Task: estimate the r²SCAN result for rhombohedral ScZrP₂ (R3̄m).
Answer: r2SCAN electron-phonon resistivity at 300 K in the lowest-resistivity direction 18.84 μΩ cm, maximum-to-minimum directional resistivity ratio from the r²SCAN functional 1.06, Ziman resistivity ρ_e-ph at T = 77 K (r²SCAN) 2.25 μΩ cm, phonon-limited (1/ρ)(dρ/dT) at T = 300 K from r2SCAN 0.39 % per K, Drude relaxation time at 300 K 9.0 fs and plasma energy ħω_p (r2SCAN) 5.32 eV

Q: What does r²SCAN give for cubic LiRuAl₂ (Fm3̄m)?
A: The r2SCAN electron-phonon resistivity at 300 K in the lowest-resistivity direction is 12.36 μΩ cm, the maximum-to-minimum directional resistivity ratio from the r²SCAN functional is 1, the Ziman resistivity ρ_e-ph at T = 77 K (r²SCAN) is 1.85 μΩ cm, the phonon-limited (1/ρ)(dρ/dT) at T = 300 K from r2SCAN is 0.37 % per K, the Drude relaxation time at 300 K (r2SCAN) is 9.1 fs and the plasma energy ħω_p (r2SCAN) is 6.59 eV.

Task: estimate the r²SCAN result for SrZn2Si2 (I4/mmm).
Answer: r2SCAN electron-phonon resistivity at 300 K in the lowest-resistivity direction 20.98 μΩ cm, maximum-to-minimum directional resistivity ratio from the r²SCAN functional 1.55, Ziman resistivity ρ_e-ph at T = 77 K (r²SCAN) 3.97 μΩ cm, phonon-limited (1/ρ)(dρ/dT) at T = 300 K from r2SCAN 0.365 % per K, Drude relaxation time at 300 K 11.9 fs and plasma energy ħω_p (r2SCAN) 4.17 eV

Q: What does r²SCAN give for trigonal Ni₂Al₂Ge (P3̄m1)?
A: The r2SCAN electron-phonon resistivity at 300 K in the lowest-resistivity direction is 6.28 μΩ cm, the maximum-to-minimum directional resistivity ratio from the r²SCAN functional is 2.95, the phonon-limited electrical resistivity at 77 K from the Ziman formula is 0.95 μΩ cm, the phonon-limited (1/ρ)(dρ/dT) at T = 300 K from r2SCAN is 0.383 % per K, the Drude relaxation time at 300 K (r2SCAN) is 20.5 fs and the plasma energy ħω_p (r2SCAN) is 5.45 eV.

Q: What does r²SCAN give for tetragonal PbTh₂ON (I4̄m2)?
A: The r2SCAN electron-phonon resistivity at 300 K in the lowest-resistivity direction is 28.68 μΩ cm, the maximum-to-minimum directional resistivity ratio from the r²SCAN functional is 93.30, the Ziman resistivity ρ_e-ph at T = 77 K (r²SCAN) is 10.25 μΩ cm, the phonon-limited (1/ρ)(dρ/dT) at T = 300 K from r2SCAN is 0.34 % per K, the Drude relaxation time at 300 K (r2SCAN) is 7.1 fs and the plasma energy ħω_p (r2SCAN) is 4.01 eV.

Q: What does r²SCAN give for LaPd3 (I4/mmm)?
A: The r2SCAN electron-phonon resistivity at 300 K in the lowest-resistivity direction is 28.07 μΩ cm, the maximum-to-minimum directional resistivity ratio from the r²SCAN functional is 1.35, the Ziman resistivity ρ_e-ph at T = 77 K (r²SCAN) is 7.23 μΩ cm, the phonon-limited (1/ρ)(dρ/dT) at T = 300 K from r2SCAN is 0.34 % per K, the Drude relaxation time at 300 K (r2SCAN) is 8.3 fs and the plasma energy ħω_p (r2SCAN) is 4.18 eV.

Task: estimate the r²SCAN result for La2Ga2Br (P63/mmc).
Answer: r2SCAN electron-phonon resistivity at 300 K in the lowest-resistivity direction 37.55 μΩ cm

Q: What does r²SCAN give for hexagonal Li₂ZnSi (P6₃/mmc)?
A: The r2SCAN electron-phonon resistivity at 300 K in the lowest-resistivity direction is 15.97 μΩ cm, the maximum-to-minimum directional resistivity ratio from the r²SCAN functional is 4.64, the Ziman resistivity ρ_e-ph at T = 77 K (r²SCAN) is 2.20 μΩ cm, the phonon-limited (1/ρ)(dρ/dT) at T = 300 K from r2SCAN is 0.41 % per K, the Drude relaxation time at 300 K (r2SCAN) is 25.9 fs and the plasma energy ħω_p (r2SCAN) is 2.95 eV.

Q: What does r²SCAN give for tetragonal LiPt₂Hg (P4/mmm)?
A: The r2SCAN electron-phonon resistivity at 300 K in the lowest-resistivity direction is 7.42 μΩ cm, the maximum-to-minimum directional resistivity ratio from the r²SCAN functional is 1.07, the Ziman resistivity ρ_e-ph at T = 77 K (r²SCAN) is 1.60 μΩ cm, the phonon-limited (1/ρ)(dρ/dT) at T = 300 K from r2SCAN is 0.347 % per K, the Drude relaxation time at 300 K (r2SCAN) is 12.7 fs and the plasma energy ħω_p (r2SCAN) is 7.05 eV.

Task: estimate the r²SCAN result for B2 ScZn (Pm-3m).
Answer: r2SCAN electron-phonon resistivity at 300 K in the lowest-resistivity direction 20.48 μΩ cm

Q: What does r²SCAN give for tetragonal Li₂MgPt₄Zn (P4/mmm)?
A: The r2SCAN electron-phonon resistivity at 300 K in the lowest-resistivity direction is 3.86 μΩ cm, the maximum-to-minimum directional resistivity ratio from the r²SCAN functional is 1.08, the Ziman resistivity ρ_e-ph at T = 77 K (r²SCAN) is 0.78 μΩ cm, the phonon-limited (1/ρ)(dρ/dT) at T = 300 K from r2SCAN is 0.36 % per K, the Drude relaxation time at 300 K is 25.5 fs and the plasma energy ħω_p (r2SCAN) is 6.96 eV.

Q: What does r²SCAN give for MgPd2Sn (Fm-3m)?
A: The r2SCAN electron-phonon resistivity at 300 K in the lowest-resistivity direction is 10.11 μΩ cm, the maximum-to-minimum directional resistivity ratio from the r²SCAN functional is 1, the Ziman resistivity ρ_e-ph at T = 77 K (r²SCAN) is 2.15 μΩ cm, the phonon-limited (1/ρ)(dρ/dT) at T = 300 K from r2SCAN is 0.34 % per K, the Drude relaxation time at 300 K (r2SCAN) is 8.5 fs and the plasma energy ħω_p (r2SCAN) is 7.56 eV.